DFT results

compound	space group	case	theory	remark	D(E) averaged from about 0.4 eV below to about 0.4 eV above E$_{F}$ [states/eV per atom]
GaGeLaRh$_{2}$	I4mm, tetragonal	Ga$_\text{Ge}^{0}$ center, supercell size: 25 atoms	r²SCAN+SOC	-	0.470
AlCo$_{3}$Ga$_{2}$	P4/mmm, tetragonal	-	SCAN+rVV10	-	0.543
InPd$_{3}$Sn$_{4}$Sr$_{2}$	P$\bar{4}$m2, tetragonal	Pd$_\text{Sn}^{0}$ center (site 3 of 3), supercell size: 30 atoms	HSE06	-	0.380
Hf$_{5}$N$_{6}$Ti	R32, rhombohedral	V$_\text{Hf}^{0}$ center (site 2 of 2), supercell size: 48 atoms	rev-vdW-DF2	-	0.283
FePt$_{3}$Si$_{4}$Y$_{2}$	C222, orthorhombic	Lu$_\text{Y}$ center, sublattice concentration 1/6	r²SCAN+SOC	-	0.379
IrPt$_{2}$Ti	P4/mmm, tetragonal	Au$_\text{Pt}$ center, sublattice concentration 1/16	r2SCAN	-	0.483
Nb4GaTe6Se2	Imm2	neutral Te-on-Se antisite, 26-atom cell	PBEsol	doubtful: the average over energy may be far from the value at the Fermi level itself, and can even change the other way	0.541
AlC$_{3}$Ta$_{2}$Zr$_{2}$	P3m1, trigonal	Ge$_\text{C}$ center (site 4 of 6), sublattice concentration 1/24	HSE06	-	0.270